DFT results

According to r2SCAN, Ba4Cu3O6Se in Im-3m, no. 229 has a length of lattice vector a of 7.845 angstrom. At the HSE06 level, a neutral missing Pt atom (10-fold site) in YPt5As in P4/mmm, no. 123 (28-site supercell) shows an electronic density of states near the Fermi level (within about 0.4 eV) of 0.221 states/eV per atom. According to r2SCAN, YAg4Al8 in C2/m, no. 12 has a length of lattice vector a of 10.60 angstrom, a lattice parameter b of 9.088 angstrom and a c-axis lattice parameter of 5.454 angstrom. According to r2SCAN, Hf4Zr3TiO4 in Cm has an E_form of -1.92 eV/atom. According to WC, TaPt8(110) in I4/mmm, no. 139 (5.9 Å thick film) has a computed band gap of 0.00 eV. According to rev-vdW-DF2, a Co dopant on a Ni site in Hf2TiNi4Si4 in Immm, no. 71 (1/12 substitution) (remark: doubtful: it includes the strain energy of another functional's geometry) has a substitution energy of 0.07 eV. At the MACE-MPA-0 (machine-learned potential) level, In substituting for Ti (3-fold site) in Ti2Mo2S7Te in P3m1 (1 in 8) (remark: doubtful: it includes the strain energy of another functional's geometry) shows a substitution energy of 3.03 eV. According to r2SCAN+D3(BJ)-ATM, Sr3Au2Sn2(001) in C2/m, no. 12 (22.7 Å thick film) has an electron work function of 3.34 eV. At the PBEsol level, a neutral missing N atom in Sc3Al3N2O6 in C2/m, no. 12 (28-atom cell, μi = μi(pure element)) shows a formation energy E_f of 4.38 eV. At the PET-OMat-S (machine-learned potential) level, CaMg4La5(110) in P4/mmm, no. 123 (11.1 Å thick film) shows a surface formation energy of 0.63 J m⁻². According to HSE06, ZrFe4Ge2 in P42/mnm (remark: doubtful) has an E_form of -0.25 eV/atom. According to SCAN+rVV10, YSO(110) in Cmce, no. 64 (5.1 Å thick film) has an E_vac − E_CBM of 2.37 eV.